Computed values

crystal	space group	theory	refractive index at long wavelengths	electronic permittivity	refractive index at 589 nm	birefringence at long wavelengths	birefringence at 589 nm	onset of direct absorption at 1 per μm [eV]
K2CeI2Cl4	C2/m	r2SCAN+rVV10 shifted to the HSE06 gap	1.89	3.58	2.06	0.174	0.334	2.47
K3Ag2O4 (potassium silver oxide)	Cmcm	r2SCAN shifted to the HSE06 gap	2.06	4.23	3.39	0.576	2.882	2.10